{"compound": "4H-silicon carbide", "space_group": "P63mc, No. 186", "system": "F_i–F_i pair, 4H structure, spin-1/2 center with net charge -1 and roughly Cs symmetry", "method": "r2SCAN on HSE06 geometries", "remark": "this charge is never the stable one", "total spin-up minus spin-down population of the C atoms [electrons]": 0.84, "total spin-up minus spin-down population of the F atoms [electrons]": 0.09, "total spin-up minus spin-down population of the Si atoms [electrons]": 0.07}